Calculated properties

| Crystal | Space group | Theory | Result |
|---|---|---|---|
| rhombohedral Ba3La2Ge2S4 | #166 | r²SCAN+rVV10 | calculated band gap 0.00 eV |
| monoclinic Ba6Ga2N6HI | #6 | r²SCAN | formation energy per atom -0.84 eV atom⁻¹ |
| monoclinic Ag3CrO4 | #5 | HSE | calculated band gap 1.37 eV |
| hexagonal CsNaY3(O2)F9 | #187 | BSE on r²SCAN | O K-edge XLD 18.11 Mb; BSE core-exciton binding energy of the first O K-edge peak 6.0 eV |